Q: What does r2SCAN give for the (100) facet of Ag$_{5}$Pt$_{6}$ in #12 (22.1 Å slab)?
A: The work function is 5.2 eV.

Q: What does HISS give for the (10-10) surface of Nb4V2Mo3 in P-3m1 (7.8 Å film)?
A: The work function is 3.9 eV.

Task: estimate the PBEsol result for the (010) facet of AuScY$_{2}$ in #44 (5.1 Å slab).
Answer: work function 3.4 eV

Q: What does HSE06 give for the (101) facet of Ga$_{4}$V$_{2}$Sc in #139 (12.0 Å slab)?
A: The work function is 4.7 eV.